DFT results

Calculations on BeMg3Te2S2 (Cm, no. 8) with DFT (PBEsol) yield a directionally averaged hole effective mass (harmonic mean) of 0.583 m_0, a GH of 17.79 GPa, a VRH-averaged elastic modulus E of 47.71 GPa, a highest zone-center phonon frequency of the computed cell of 468.3 cm⁻¹, a mixing energy relative to BeMg3Te4 and BeMg3S4 in the Cm structure of 59.46 meV atom⁻¹ and a νH of 0.341.
With DFT (r2SCAN), we obtain for Ag2InGaGeO6 (C2, no. 5) a directionally averaged hole effective mass (harmonic mean) of 1.808 m_0, a highest zone-center phonon frequency of the computed cell of 652.7 cm⁻¹ and a mixing energy relative to Ag2In2GeO6 and Ag2Ga2GeO6 in the C2/m structure of 14.89 meV atom⁻¹.